{"formula": "CaIrO3-type gallium oxide", "xc": "DFT (PBE)", "remark": "doubtful: it includes the strain energy of another functional's geometry", "relative energy vs. the R3̄c polymorph [meV per atom]": 253.5}
{"formula": "LiBiO3", "sg": "C2/m", "xc": "MACE-MPA-0 (machine-learned potential)", "relative energy vs. the R3̄c polymorph [meV per atom]": 12.46}
{"formula": "cubic LaCuO₃", "case": "P4/mmm before relaxation", "xc": "SevenNet-l3i5 (machine-learned potential)", "relative energy vs. the R3̄c polymorph [meV per atom]": 29.30}
{"formula": "ilmenite lithium niobate", "xc": "DFT (PBE)", "relative energy vs. the R3̄c polymorph [meV per atom]": -11.97}
{"formula": "yttrium orthoaluminate", "sg": "R3̄c", "case": "R3c before relaxation", "xc": "r2SCAN meta-GGA", "relative energy vs. the R3̄c polymorph [meV per atom]": 0.00}
{"formula": "cubic lanthanum indate", "xc": "optB88-vdW", "remark": "doubtful: it includes the strain energy of another functional's geometry", "relative energy vs. the R3̄c polymorph [meV per atom]": 258.3}
{"formula": "aluminum chloride", "sg": "Pm3̄m", "xc": "DFT (PBE)", "relative energy vs. the R3̄c polymorph [meV per atom]": 144.0}